compound	space group	theory	net magnetic moment μ [Bohr magnetons per atom]
calcite-type aluminium orthoborate	-	r²SCAN	0.00
lithium metahafnate	No. 12	r²SCAN	0.00
LaMnSiF	P4/mmm	r²SCAN	0.00
MgBaGeO4	No. 82	r²SCAN	0.00
barium magnesium orthosilicate	No. 82	r²SCAN	0.00
BaSrB2O5	I4/mcm	r²SCAN	0.00
Heusler SnTiFe2	-	r²SCAN	0.00
CsLiCl2	P4/nmm	r²SCAN	0.00
SrSiO2(OH)2	P4bm	r²SCAN	0.00
FeBaO2F	No. 123	r²SCAN	0.00
Ce4Fe3B6	R-3m	r²SCAN	0.00
tetragonal lithium manganese(III,IV) oxide	-	r²SCAN	0.00
Sc2NBr	No. 194	r²SCAN	0.00
Ba2AlF7	P42/m	r²SCAN	0.00
Cr2Al	I4/mmm	r²SCAN	0.00
Heusler MnCo2Sb	-	r²SCAN	1.50